Crystal; Theory; Remark; Site-exchange rate per path with a top-layer atom, 25 °C [s⁻¹]; Site-exchange rate per path with a top-layer atom, 100 °C [s⁻¹]; Site-exchange rate per path with a top-layer atom, 250 °C [s⁻¹]; Site-exchange rate per path with a top-layer atom, 400 °C [s⁻¹]
lone W adatom on an Mn-doped W(110) surface (1/4 of top-layer sites substituted); transition-state theory on r2SCAN+rVV10 with PBEsol's prefactor; "not checked against measurements; the added element's arrangement is assumed; the prefactor is assumed, and may be tenfold off"; 1e-34; 2.1e-25; 8.4e-15; 6.4e-09
Co/Cu(100) (single adatom, 3% biaxial tensile strain); transition-state theory on PBEsol with r2SCAN+rVV10's prefactor; "not checked against measurements; the prefactor is assumed, and may be tenfold off"; 29000; 1.3e+06; 9.1e+07; 9.8e+08
lone Mo adatom on an Cu-doped Mo(110) surface (1/4 of top-layer sites substituted); transition-state theory on RPBE with r2SCAN+rVV10's prefactor; "not checked against measurements; the added element's arrangement is assumed; the prefactor is assumed, and may be tenfold off"; 1.6e-05; 0.043; 360; 53000
lone Mo adatom on the In-alloyed Ta(110) surface, with In in 25% of top-layer sites; transition-state theory on r2SCAN+rVV10; "not checked against measurements; the added element's arrangement is assumed; the prefactor is assumed, and may be tenfold off"; 0.0020; 2.7; 10000; 990000